Calculated properties

At the r2SCAN level, trigonal In$_2$Ta$_3$TiC$_2$ (space group P3m1) shows a number of electrons in occupied 5p states per In atom of 2.3, an occupied In 5p band center relative to the Fermi level of -3.69 eV, a number of electrons in occupied 2p states per C atom of 3.3 and an occupied C 2p band center relative to the Fermi level of -4.92 eV.
According to r2SCAN, SrIn(BO3)2 (space group R-3) has an E$_f$ of -2.41 eV per atom.